At the HSE06 ΔSCF on r2SCAN+rVV10 geometries level, an N atom (in Cl2H3HfN2; bonded to 2 H, N and Hf) of the adsorbed product of the step O-HfCl3* + N2H4 → O-HfCl2(NHNH2)* + HCl (earlier: HfCl4 binds at O-H and loses Cl as HCl) on silanol-terminated SiO2 (α-cristobalite, (101) face) with 4.9 single ≡Si–OH sites per nm² (adsorbed at an areal density of 0.61/nm²) (remark: not checked against measurements; the product may have lower forms) shows a ΔBE(N 1s) vs. N bonded to 2 H and N in N2H4(g) of 0.73 eV.